HLE16 predicts that CaBeAsH (space group P3m1, No. 156) has a harmonic mean of the directional hole effective masses of 0.697 m0.

GGA-PBEsol gives Cu3NbSeTe3 (space group R3m) a harmonic mean of the directional hole effective masses of 0.360 m0, a polycrystalline shear modulus in the Voigt-Reuss-Hill approximation of 24.71 GPa, a VRH Young's modulus of 60.94 GPa, an elastic modulus C11 of 76.19 GPa and an elastic modulus C12 of 24.09 GPa.

mBEEF predicts that Pb2Sb2O4IBr (space group Pm, No. 6) has a harmonic mean of the directional hole effective masses of 1.252 m0.

TASK gives AgBaIrH6 (space group F-43m) a harmonic mean of the directional hole effective masses of 1.417 m0.

r²SCAN gives ordered Hf0.25Zr0.75O2 (space group P2/m, No. 10) a harmonic mean of the directional hole effective masses of 1.972 m0.

SCAN+rVV10 gives In2Ga2AlP5 (space group I-4m2, No. 119) a harmonic mean of the directional hole effective masses of 0.238 m0.

r2SCAN+rVV10 gives KLiZrF6 (space group P312, No. 149) (remark: doubtful) a harmonic mean of the directional hole effective masses of 6.918 m0.

r2SCAN+rVV10 gives Mg2PbSiPAs3 (space group P1, No. 1) a harmonic mean of the directional hole effective masses of 0.245 m0.

GGA-PBEsol predicts that ordered Cd0.8Mg0.2Te (space group Imm2, No. 44) has a harmonic mean of the directional hole effective masses of 0.217 m0, a polycrystalline shear modulus in the Voigt-Reuss-Hill approximation of 13.53 GPa, a VRH Young's modulus of 36.48 GPa, a Poisson's ratio (Voigt–Reuss–Hill average) of 0.348 and a polycrystalline P-wave velocity of 3.273 km/s.

mBEEF gives Ga4AlBN6 (space group R3, No. 146) a harmonic mean of the directional hole effective masses of 0.774 m0.

DFT-LDA gives Ga2AlBN4 (space group P-42m, No. 111) a harmonic mean of the directional hole effective masses of 0.599 m0.

GGA-PBEsol gives LiAgSc2S4 (space group I-4) a harmonic mean of the directional hole effective masses of 1.882 m0, a polycrystalline shear modulus in the Voigt-Reuss-Hill approximation of 9.58 GPa, a VRH Young's modulus of 26.96 GPa, an elastic modulus C11 of 53.78 GPa and an elastic modulus C12 of 42.47 GPa.

r²SCAN predicts that GaAl2As2Sb (space group P3m1, No. 156) has a harmonic mean of the directional hole effective masses of 0.191 m0.

mBEEF gives TiSiO4 (titanium orthosilicate) (space group I-4m2, No. 119) (remark: doubtful) a harmonic mean of the directional hole effective masses of 3.655 m0.

GGA-PBEsol gives KRhSSe (space group R3m) a harmonic mean of the directional hole effective masses of 1.320 m0, a polycrystalline shear modulus in the Voigt-Reuss-Hill approximation of 31.32 GPa, a VRH Young's modulus of 80.72 GPa, an elastic modulus C11 of 125.5 GPa and an elastic modulus C12 of 49.87 GPa.

GGA-PBEsol predicts that BaSbO3 (space group P-1, No. 2) (remark: doubtful) has a harmonic mean of the directional hole effective masses of 0.641 m0.

r²SCAN predicts that CsLuSeTe (space group R3m) (remark: doubtful) has a harmonic mean of the directional hole effective masses of 0.430 m0.

GGA-PBEsol gives BaSr2In4O9 (space group R32, No. 155) (remark: doubtful) a harmonic mean of the directional hole effective masses of 1.943 m0.

mBEEF gives Ba2Sr2P2O (space group I4/mmm) a harmonic mean of the directional hole effective masses of 0.426 m0.

r2SCAN+D3(BJ) predicts that AlGaTe3 (space group Cmc2_1, No. 36) has a harmonic mean of the directional hole effective masses of 0.546 m0.

optB86b-vdW gives MgZn2Se3 (space group P3m1, No. 156) a harmonic mean of the directional hole effective masses of 0.285 m0.

DFT-LDA gives ZnHfN2 (space group I4_1/amd, No. 141) a harmonic mean of the directional hole effective masses of 0.543 m0, a polycrystalline shear modulus in the Voigt-Reuss-Hill approximation of 115.3 GPa, a VRH Young's modulus of 296.3 GPa, an energy difference ΔE with respect to the P3m1 phase of 37.87 meV atom⁻¹ and a Poisson's ratio (Voigt–Reuss–Hill average) of 0.285.

GGA-PBEsol predicts that LiIn2AlCl6 (space group Fm-3m) has a harmonic mean of the directional hole effective masses of 0.781 m0, a polycrystalline shear modulus in the Voigt-Reuss-Hill approximation of 15.66 GPa, a VRH Young's modulus of 40.19 GPa, an elastic modulus C11 of 50.39 GPa and an elastic modulus C12 of 21.22 GPa.

BEEF-vdW predicts that Na2AgAsTe4 (space group I-4) has a harmonic mean of the directional hole effective masses of 0.648 m0.

GGA-PBEsol gives Cs2KMoBr4F2 (space group I4/mmm, No. 139) (remark: doubtful) a harmonic mean of the directional hole effective masses of 3.829 m0.

r²SCAN gives CdScSbTe (space group R3m, No. 160) (remark: doubtful) a harmonic mean of the directional hole effective masses of 1.537 m0.

r²SCAN gives AgInSnTe3Se (space group P1) a harmonic mean of the directional hole effective masses of 0.261 m0, a highest zone-center phonon frequency of the computed cell of 210.6 1/cm and an excess enthalpy over a mechanical mixture of I-4 AgInSnTe4 and I-4 AgInSnSe4 of 5.748 meV atom⁻¹.

AM05 predicts that GaAl3BAs5 (space group R3m) (remark: doubtful: the gap is so narrow that the bands may be inverted) has a harmonic mean of the directional hole effective masses of 0.135 m0.

r²SCAN gives TaV3Pt4Al4 (space group P-43m, No. 215) (remark: doubtful: the gap is so narrow that the bands may be inverted) a harmonic mean of the directional hole effective masses of 0.220 m0.

GGA-PBEsol gives CdTiTeO6 (space group P312, No. 149) (remark: doubtful) a harmonic mean of the directional hole effective masses of 1.947 m0.

mBJ gives LiAgAl2Se4 (space group I-4, No. 82) a harmonic mean of the directional hole effective masses of 1.786 m0.

GGA-PBEsol predicts that Cd3Zn2Se3Te2 (space group Cm, No. 8) has a harmonic mean of the directional hole effective masses of 0.155 m0.